Simulation summary

Task: estimate the rev-vdW-DF2 result for an ordered monolayer of the amine C8H19N (R-NH2 → RNH2*, R = octyl) on clean MgO(100) surface (molecules packed at 4.55 per nm², 2 to a cell) (remark: this kind of calculation missed its lab check).
Answer: monolayer thickness (from the uncoated surface's top atom to the molecules', not counting H) 10.3 Å

Q: What does RPBE give for an isolated Pd adatom on Ru(10-10) (remark: the same calculation in r2SCAN+rVV10 missed its lab check on metal adatoms; the program warned about an electronic state; the slab's magnetism may be an artefact)?
A: The adsorption energy from the free atom (negative if bound) is -3.536 eV.

Task: estimate the rev-vdW-DF2 result for CHCCHC adsorbed on the Al/Cu-terminated (101) surface of θ-CuAl2.
Answer: shortest bond from adsorbate C to surface Al 2.02 Å, shortest bond from adsorbate C to surface Cu 2.08 Å, longest C-C bond length within the adsorbate 1.49 Å and C-H bond length within the adsorbate 1.10 Å

Task: estimate the PBEsol ΔSCF on r2SCAN geometries result for Cd on Ga's site next to interstitial Li in wurtzite GaN in P63mc (charge 0, atom: N with 3 Ga at 1.93 to 1.95 Å, 1 Li at 1.95 Å and 1 Cd at 2.25 Å, 1.9 Å from the defect) (remark: such values missed their lab check).
Answer: core-level N 1s binding-energy shift (relative to the perfect crystal) -0.34 eV

Q: What does HSE give for the vacancy-Mg pair (VAl–MgAl) in wurtzite AlN (charge -1, spin 3/2, about Cs symmetry, nucleus: Al with 4 N at 1.87 to 1.89 Å, 3.74 Å from the atom with the most spin, mean of 2 alike) (remark: the isotropic part lacks core polarization)?
A: The isotropic ²⁷Al hyperfine coupling a is -8.86 MHz and the axial ²⁷Al hyperfine coupling b (A∥ = a + 2b) is 0.36 MHz.

Q: What does GGA-PBEsol give for the band of the O-H stretch of OH bonded to Ga (one mode per cell) at the reacting site after the step O-AlCl2* + H2O → O-AlCl(OH)* + HCl (earlier: AlCl3 monomer binds at O-H and loses Cl as HCl) on amorphous InGaZnO4 with 6.9 OH per nm² (1.2 nm² cell) (remark: such values missed their lab check in r2SCAN+rVV10; one small patch, and a learned potential made the glass; the product may have lower forms)?
A: The harmonic wavenumber is 3709 cm-1.

Task: estimate the r²SCAN result for SiC in F-43m (in biaxial tension in (111), equal strains in the plane, free along its normal).
Answer: distance between the Si-C neighbours that the load stretches most (at 10% biaxial strain) 2.044 Å, distance between the Si-C neighbours that the load stretches most (at 12% biaxial strain) 2.077 Å, distance between the Si-C neighbours that the load stretches most (at 14% biaxial strain) 2.111 Å, distance between the Si-C neighbours that the load stretches most (at 16% biaxial strain) 2.145 Å, distance between the Si-C neighbours that the load stretches most (at 18% biaxial strain) 2.179 Å and distance between the Si-C neighbours that the load stretches most (at 20% biaxial strain) 2.213 Å

Task: estimate the optB88-vdW//rev-vdW-DF2 result for Al(CH3CH(CH2)CH3)F2_ads → AlF2_ads + CH3CH(CH2)CH3_ads on Al-terminated D023-ZrAl3(110) (remark: the same calculation in rev-vdW-DF2 missed its lab check).
Answer: activation barrier from the adsorbed reactant 0.60 eV and energy of the transition state relative to the gas-phase reactant -1.61 eV

Q: What does HSE give for Ga-on-As substitution close to the Al2O3/In0.5Ga0.5As(001) interface, In0.5Ga0.5As cation-terminated (0.7 Å in from the Al2O3-covered, cation-terminated bottom (001) surface of In0.5Ga0.5As, interface 2, site coordinated to 2 Ga and 2 In) (remark: one site in one model; one charge is only metastable; includes a wider rearrangement of the stack; not converged with the cell's size; its depth differs with its charge; this method missed its lab check; includes rebonding)?
A: The mass-weighted displacement ΔQ between the charge states (0/-2) is 34.0 amu^½ Å.

Q: What does LAK on r2SCAN geometries give for a Zn atom (bonded to 4 O; 3.96 Å from the defect) at an O vacancy (charge 0; the missing O was bonded to 2 In, 1 Ga and 1 Zn; nearest metals In at 1.7 Å, Zn at 1.9 Å, Ga at 2.1 Å, In at 2.7 Å and Zn at 3.7 Å) in a-InGaZnO (In:Ga:Zn = 2:1:3) (remark: such values missed their lab check; a learned potential made the glass)?
A: The quadrupole coupling C_Q of ⁶⁷Zn is 25.4 MHz.

Task: estimate the rev-vdW-DF2 result for cyclo[CCCHCHCH] on the Al/Cu-terminated η2-CuAl(001) surface (b < c < a setting).
Answer: net Bader charge on the adsorbate -2.02 e, work function change on adsorption (one adsorbate per 1.23 nm²) 0.01 eV and highest harmonic wavenumber of the adsorbate 3120 cm-1

Q: What does PBEsol (partly with r2SCAN force constants) + T-matrix and Boltzmann transport give for the Pd interstitial (Pd_i) in diamond cubic Si (charge state 0, 1×10²⁰ defects per cm³) (remark: the same calculation in r2SCAN missed its lab check; rough, as an atom is too loosely held to be harmonic)?
A: The lattice thermal conductivity at 300 K (free paths limited by boundaries to 20 nm) is 11.9 W/(m K), the lattice thermal conductivity at 300 K (free paths limited by boundaries to 100 nm) is 22.6 W/(m K) and the lattice thermal conductivity at 300 K (free paths limited by boundaries to 1000 nm) is 34.0 W/(m K).

Q: What does HSE06//r2SCAN+rVV10 give for F-bearing a-HfO2 in a rearranged geometry after 1:2 exchange of O for F at 1.7 O sites/nm² (1.20 nm² slab cell) (remark: a rebuilt layer, which a real surface needn't reach; one patch of a glass that a learned potential made)?
A: The highest occupied level of the slab's upper half (relative to vacuum) is -8.53 eV and the lowest unoccupied level of the slab's upper half (relative to vacuum) is -2.82 eV.

Task: estimate the rev-vdW-DF2 result for SiCl3OCH3* ⟶ SiCl2OCH3* + Cl* on the Si-terminated ZrSi2(021) surface (c < a < b) (remark: not checked against measurements; an adsorbed state has a lower form, perhaps behind a barrier).
Answer: reaction energy (each species adsorbed separately) -1.87 eV

Task: estimate the r2SCAN on HSE06 geometries result for a substitutional Li atom (LiC) in cubic diamond (C) (-1 charge state, spin-1, near-Cs symmetry) (remark: such values missed their lab check; not corrected for spin contamination; D's sign means little).
Answer: zero-field splitting D (spin-spin part only) 2212 MHz and size of the zero-field splitting E (spin-spin part only) 716 MHz

Task: estimate the HSE06-D3(BJ)//r2SCAN+rVV10 result for the reaction Sn* + F* + HNMe2(g) → Sn(NMe2)* + HF(g) at a top Sn atom (originally bonded to 5 O and 1 F) on fluorinated rutile SnO2 (110) facet with 9.3 × 10¹⁴ F atoms/cm² (1.29 nm² slab cell) (remark: not checked against measurements; a ligand is more a radical than an anion; electrons also move or pair; its electronic state is in doubt; sensitive to the slab's thickness).
Answer: reaction energy of the ligand's uptake -0.03 eV

Task: estimate the r²SCAN result for a Zn atom (bonded to 5 O; 3.93 Å from the defect) at an O vacancy (charge +2; the missing O was bonded to 3 Zn; nearest metals Zn at 1.8 Å, Zn at 1.9 Å, Ga at 3.0 Å, Ga at 3.1 Å and Ga at 3.2 Å) in amorphous Ga-Zn mixed oxide with a molar Ga-to-Zn ratio of 1:2 (remark: not checked against measurements; a learned potential made the glass; includes a lasting rearrangement of the glass; without the cell's charged background, about 0.2 eV higher per unit of positive charge; with the core hole its sign may differ).
Answer: initial-state Zn 1s binding-energy shift (relative to its element's mean in the defect-free film) 0.40 eV and initial-state Zn 1s binding-energy shift (relative to the same atom without the defect) 0.16 eV

Task: estimate the binary-encounter-Bethe (BEB) theory on G0W0 levels//ωB97X-D3(BJ) result for gaseous Ta(O)Me (name: methyloxotantalum) (remark: not checked against measurements; spin-contaminated).
Answer: peak total electron-impact ionization cross section 10.7 Å² and electron energy at the peak of the ionization cross section 68 eV

Q: What does r²SCAN give for Bi incorporated on the Y sublattice (BiY) in C-type Y2O3 (Y site in a shell of 6 O, mean radius 2.28 Å, charge states 0 and -1 with net moments of 0 μB and 1 μB respectively) (remark: one charge is never the lowest (negative U); such values missed their lab check)?
A: The relaxation energy (charge 0, from the geometry of charge -1) is 1.26 eV, the Huang Rhys factor (charge 0, from the geometry of charge -1) is 52, the effective phonon energy (charge 0, along the 0/-1 configuration coordinate) is 20 meV, the relaxation energy (charge -1, from the geometry of charge 0) is 1.04 eV, the Huang Rhys factor (charge -1, from the geometry of charge 0) is 45 and the effective phonon energy (charge -1, along the 0/-1 configuration coordinate) is 18 meV.

Task: estimate the r2SCAN+rVV10 result for the reaction Ti(OiPr)* + iPrOH(g) → Ti(OiPr)2* + H* (on O) at a top Ti atom (originally bonded to 5 O) on clean rutile TiO2(110) surface (1.15 nm² slab cell) (remark: not checked against measurements; a state may be metastable; sensitive to the slab's thickness).
Answer: reaction energy of the ligand's uptake -0.10 eV

Task: estimate the r²SCAN result for a Zn atom (bonded to 4 O; 2.96 Å from the defect) at an O vacancy (charge 0; the missing O was bonded to 1 Ga and 3 Zn; nearest metals Zn at 1.2 Å, Ga at 1.4 Å, Zn at 3.0 Å, Zn at 3.2 Å and Ga at 3.2 Å) in a-InGaZnO (In:Ga:Zn = 1:3:2) (remark: such values missed their lab check; a learned potential made the glass; includes a lasting rearrangement of the glass).
Answer: quadrupole coupling C_Q of ⁶⁷Zn 37.8 MHz and field-gradient asymmetry η 0.16

Task: estimate the RPBE//r2SCAN+rVV10 result for the ligand transfer F* + SiFCl3 → Cl* + SiF2Cl2, which hands Cl to a top Zn atom (originally bonded to 4 F and 1 O) on fluorinated w-ZnO(10-10) (11.9 F/nm²) (1.34 nm² slab cell) (remark: r2SCAN+rVV10 missed its lab check on barriers; the surface is metastable, as it has a lower form).
Answer: activation barrier (from the adsorbed state) 0.78 eV, transition-state energy (relative to the separated reactants) 1.12 eV, reverse barrier (from the adsorbed products) 1.59 eV and overall barrier (largest rise from any state to a later one, desorption included) 1.12 eV

Task: estimate the harmonic transition-state theory on r2SCAN+rVV10//rev-vdW-DF2 result for RuCl(CO)* → RuCl* + CO* on Al/Ru-terminated RuAl(110) (remark: the same calculation in rev-vdW-DF2 missed its lab check on barriers; the barrier may be too low, as DFT didn't follow the whole path; an earlier saddle may be higher; the slab's lower magnetic state isn't used).
Answer: log10 of the forward rate constant in s⁻¹ (200 °C) 8.9, log10 of the forward rate constant in s⁻¹ (300 °C) 9.7, log10 of the forward rate constant in s⁻¹ (400 °C) 10.2 and log10 of the backward rate constant in s⁻¹ (300 °C, per site at unit coverages) 6.9

Q: What does r²SCAN give for an O atom (bonded to 3 Ga; 3.13 Å from the defect) at an O vacancy with one H 2.2 Å away (charge -1; as H on metal; the missing O was bonded to 2 Ga and 1 Zn; the metals nearest to the vacant site are Ga at 1.6 Å, Ga at 1.7 Å, Zn at 2.4 Å, Ga at 3.0 Å and Ga at 3.1 Å) in amorphous Ga-Zn mixed oxide with a molar Ga-to-Zn ratio of 5:1 (remark: not checked against measurements; a learned potential made the glass; metals trap two of the electrons; without the cell's charged background, about 0.2 eV higher per unit of positive charge; with the core hole its sign may differ)?
A: The initial-state O 1s binding-energy shift (relative to its element's mean in the defect-free film) is -0.28 eV and the initial-state O 1s binding-energy shift (relative to the same atom without the defect) is -0.18 eV.